| Crystal | Symmetry | Case | Method | Result |
|---|---|---|---|---|
| YbBO3 | R-3c | - | DFT (r2SCAN) | me* 22.00 m₀ |
| Cd2SnSiAs4 | I-42m | - | r2SCAN+rVV10 | avg. Bader charge (Cd) 0.54 e; avg. Bader charge (Sn) 0.85 e; avg. Bader charge (Si) 1.29 e; avg. Bader charge (As) -0.81 e |
| Na3PuSb2Se6 | C2/m | - | r2SCAN+rVV10 shifted to the HSE06 gap | RI (λ = 589 nm, ⊥ ab plane) 2.87; RI at 589 nm (vibration direction 20° from a) 3.25; refractive index n at 20° from [010] (λ = 589 nm) 3.26 |
| Sc3VC4 | Immm | - | DFT (r2SCAN) | avg. Bader charge (Sc) 1.63 e; avg. Bader charge (V) 0.78 e; avg. Bader charge (C) -1.42 e |
| Au7ZnIn2Sb2 | I4/mmm | - | DFT (r2SCAN) | formation energy per atom -0.09 eV per atom |
| LaNiRh | Imma | - | DFT (r2SCAN) | formation energy per atom -0.54 eV per atom |
| C13H9Cl2NO3S | P-1 | - | r2SCAN+rVV10 | V/N 11.2 Å^3/atom |
| Nb4SnC2Sb | P-6m2 | - | DFT (r2SCAN) | avg. Bader charge (Nb) 1.31 e; avg. Bader charge (Sn) -0.68 e; avg. Bader charge (C) -1.89 e; avg. Bader charge (Sb) -0.79 e |
| Sc2Au8Zn | Immm | - | hybrid DFT (HSE06) | theoretical energy band gap 0.00 eV |
| HfPdAl | P-62c | - | DFT (r2SCAN) | magnitude of the Al quadrupole coupling constant 3.79 MHz; highest pure quadrupole resonance frequency of aluminum 1.07 MHz |
| Ca2LaBi5 | I4/mmm | - | r2SCAN+rVV10 | electric field gradient Vzz at Ca 0.89 ×10²¹ V/m²; quadrupole asymmetry parameter for calcium 0.74; magnitude of the Ca quadrupole coupling constant 0.877 MHz; highest pure quadrupole resonance frequency of calcium 0.177 MHz; electric field gradient Vzz at La -1.51 ×10²¹ V/m²; quadrupole asymmetry parameter for lanthanum 0.00 |
| MoRuRhIr | Pmmm | Ir-193 Moessbauer spectrometry | DFT (r2SCAN) | Ir isomer shift relative to Ir metal 1.10 mm/s |
| La2Pd3AuSn2 | P3m1 | - | DFT (r2SCAN) | plasma frequency ωp 4.06 eV; root mean square (RMS) electron velocity on the Fermi surface 4.94 ×10⁵ m/s; electrical resistivity times electron MFP 17.0 ×10⁻¹⁶ Ω m²; lowest free-carrier plasma energy 2.79 eV; largest principal value of ωp 4.56 eV; ρλ product along the best axis 14.4 ×10⁻¹⁶ Ω m² |
| LaMg4Ni2 | P42/mnm | - | DFT (r2SCAN) | shear elastic modulus 22.3 GPa; elastic modulus (E) 59.1 GPa; Poisson's ratio 0.32; theoretical density 4.19 g/cc; bulk modulus under hydrostatic loading 55.4 GPa; universal anisotropy 2.4 |
| MnPtZn | Imm2 | - | DFT (r2SCAN) | distance between the nearest manganese and zinc atoms 2.69 Å; distance between the nearest manganese and platinum atoms 2.70 Å |
| Cu2Au5Zn2 | C2/m | - | DFT (r2SCAN) | L* (CIELAB colour) 89; CIE a* 2; CIELAB b* (+ yellow, − blue) 12; C* 12 |